DFT results

r2SCAN + SOC run on triclinic C2H7N11 [P-1] finished: valence spin splitting = 0.00 meV, valence spin splitting coefficient α = 0.00 eV Å, conduction spin splitting = 0.00 meV, conduction spin splitting coefficient α = 0.00 eV Å
r2SCAN run on monoclinic K3Ca2TaO6 [C2/m] finished: mean Bader charge (K) = 0.81 e, mean Bader charge (Ca) = 1.55 e, mean Bader charge (Ta) = 2.95 e, mean Bader charge (O) = -1.41 e
r2SCAN+U run on orthorhombic NiPdO3 [Imm2] finished: elastic constant (C11) = 313 GPa, elastic constant (C12) = 63.2 GPa, elastic constant (C13) = 121 GPa, elastic constant (C22) = 402 GPa, elastic constant (C23) = 69.8 GPa, elastic constant (C33) = 224 GPa
r2SCAN run on Hf5Ru4Zn [P4/mmm] finished: colour CIELAB (L*) = 77, colour CIELAB (a*) = 1, colour CIELAB (b*) = 4, colour CIELAB (C*) = 4
r2SCAN+rVV10 run on C8H4N2O2 [P21/c] finished: nearest neighbours (C–H) = 1.08 Å, nearest neighbours (C–N) = 1.29 Å, nearest neighbours (C–O) = 1.36 Å
r2SCAN+rVV10 run on rhombohedral K2NaEuCl6 [R-3m] finished: electron density of states mass = 3.2 m_e, effective density of conduction states at 300 K = 1.4e+20 per cm³, distance to the next conduction band of its spin = 4.93 eV, distance to the conduction bottom of the other spin = 4.00 eV, hole mass = 4.3 m_e, hole density of states mass = 5.5 m_e
r2SCAN+rVV10 run on monoclinic La4SiAsTe2 [P2/m] finished: reflectance (450 nm) = 33 %, reflectance (550 nm) = 30 %, reflectance (633 nm) = 27 %, reflectance (650 nm) = 27 %
r2SCAN run on MgTaPt6 [P4/mmm] finished: reflectance (450 nm) = 65 %, reflectance (550 nm) = 56 %, reflectance (633 nm) = 56 %, reflectance (650 nm) = 57 %